Calculated properties

## niobium diselenide (NbSe2) (space group P63/mmc, #194), isolated sheet, 4-layer stack
PBE+D3(BJ) results
mean distance to the nearest neighbour: 2.591 Å
height between the outermost atoms: 21.74 Å
mean spacing of the layers: 6.118 Å

## lead metavanadate (PbV2O6) (space group C2/m, #12), isolated sheet, 1L
rev-vdW-DF2 results
mean distance to the nearest neighbour: 1.791 Å
height between the outermost atoms: 8.849 Å
lattice constant a: 3.698 Å
lattice constant b: 15.13 Å

## ScAgS2 (space group R3m), (11-20) surface, 7.4 Å film
PBEsol results
mean distance to the nearest neighbour: 2.430 Å
distance between the film's outermost nuclei: 5.939 Å
shortest distance between two atoms: 2.408 Å

## CdHgZnTe3 (space group Imm2), (010) surface, 9.2 Å film
PBE results
mean distance to the nearest neighbour: 2.731 Å
distance between the film's outermost nuclei: 7.393 Å
shortest distance between two atoms: 2.623 Å

## ordered In0.5Ga0.5P0.75As0.25 (space group R3m, #160), (11-20)-oriented surface, 10.2 Å thick film
PBE results
mean distance to the nearest neighbour: 2.442 Å
distance between the film's outermost nuclei: 9.193 Å
shortest distance between two atoms: 2.347 Å

## elpasolite cesium sodium indium chloride, (110)-oriented surface, 7.4 Å thick film
r2SCAN results
mean distance to the nearest neighbour: 2.742 Å
distance between the film's outermost nuclei: 7.020 Å
shortest distance between two atoms: 2.428 Å

## CoNiAlAs (space group Pmc21), (010) surface, 5.7 Å film
LDA results
mean distance to the nearest neighbour: 2.273 Å
distance between the film's outermost nuclei: 4.461 Å
shortest distance between two atoms: 2.227 Å

## nickel monoaluminide (NiAl) (space group R-3m, #166), (11-20)-oriented surface, 4.1 Å thick film
PBEsol results
mean distance to the nearest neighbour: 2.440 Å
distance between the film's outermost nuclei: 2.828 Å
shortest distance between two atoms: 2.381 Å

## hcp In (space group P63/mmc), (0001) surface, 13.2 Å film
r2SCAN results
mean distance to the nearest neighbour: 3.273 Å
distance between the film's outermost nuclei: 10.53 Å
shortest distance between two atoms: 3.260 Å

## LaNi2Ge2 (space group I4/mmm, #139), (100)-oriented surface, 8.3 Å thick film
PBEsol results
mean distance to the nearest neighbour: 2.450 Å
distance between the film's outermost nuclei: 6.591 Å
shortest distance between two atoms: 2.313 Å

## half-Heusler ScPdSb, (110)-oriented surface, 11.1 Å thick film
PBEsol results
mean distance to the nearest neighbour: 2.661 Å
distance between the film's outermost nuclei: 9.179 Å
shortest distance between two atoms: 2.558 Å

## ordered PbS0.5Se0.5 (space group R-3m, #166), (11-20)-oriented surface, 8.5 Å thick film
PBEsol results
mean distance to the nearest neighbour: 2.756 Å
distance between the film's outermost nuclei: 6.313 Å
shortest distance between two atoms: 2.721 Å

## BaLi2GeS4 (space group I-42m, #121), (100)-oriented surface, 13.4 Å thick film
r2SCAN results
mean distance to the nearest neighbour: 2.397 Å
distance between the film's outermost nuclei: 12.67 Å
shortest distance between two atoms: 2.191 Å

## NaSn2 (space group Fmmm, #69), (100)-oriented surface, 7.0 Å thick film
PBEsol results
mean distance to the nearest neighbour: 3.134 Å
distance between the film's outermost nuclei: 4.973 Å
shortest distance between two atoms: 2.991 Å

## ordered W0.5Mo0.5Ge0.5Si1.5 (space group Amm2, #38), (010)-oriented surface, 6.8 Å thick film
PBEsol results
mean distance to the nearest neighbour: 2.542 Å
distance between the film's outermost nuclei: 4.986 Å
shortest distance between two atoms: 2.474 Å

## CoAg2Cu (space group C2/m), (010) surface, 5.4 Å film
PBEsol results
mean distance to the nearest neighbour: 2.465 Å
distance between the film's outermost nuclei: 4.125 Å
shortest distance between two atoms: 2.173 Å

## KAgSb2S4 (space group C2, #5), (100)-oriented surface, 10.2 Å thick film
r2SCAN results
mean distance to the nearest neighbour: 2.531 Å
distance between the film's outermost nuclei: 10.12 Å
shortest distance between two atoms: 2.414 Å

## ordered Cd0.5Hg0.5Te (space group P3m1, #156), (11-20)-oriented surface, 6.8 Å thick film
LDA results
mean distance to the nearest neighbour: 2.741 Å
distance between the film's outermost nuclei: 4.921 Å
shortest distance between two atoms: 2.719 Å

## zinc-blende cadmium selenide (space group F-43m, #216), (110)-oriented surface, 6.6 Å thick film
PBE results
mean distance to the nearest neighbour: 2.634 Å
distance between the film's outermost nuclei: 4.703 Å
shortest distance between two atoms: 2.615 Å

## CV2 (space group Pbcn), (010) surface, 11.5 Å film
PBE results
mean distance to the nearest neighbour: 1.982 Å
distance between the film's outermost nuclei: 9.901 Å
shortest distance between two atoms: 1.930 Å

## IrNiSi2 (space group Pmn21, #31), (100)-oriented surface, 3.5 Å thick film
PBE results
mean distance to the nearest neighbour: 2.245 Å
distance between the film's outermost nuclei: 1.815 Å
shortest distance between two atoms: 2.223 Å

## CuAl2-type chromium diantimonide (space group I4/mcm, #140), (101)-oriented surface, 4.3 Å thick film
PBE results
mean distance to the nearest neighbour: 2.919 Å
distance between the film's outermost nuclei: 2.846 Å
shortest distance between two atoms: 2.846 Å

## ScZrGa2 (space group Pmmm, #47), (110)-oriented surface, 7.2 Å thick film
PBEsol results
mean distance to the nearest neighbour: 2.817 Å
distance between the film's outermost nuclei: 5.007 Å
shortest distance between two atoms: 2.738 Å

## TiNiGeSi (space group Pmn21, #31), (100)-oriented surface, 7.7 Å thick film
PBE results
mean distance to the nearest neighbour: 2.432 Å
distance between the film's outermost nuclei: 6.246 Å
shortest distance between two atoms: 2.303 Å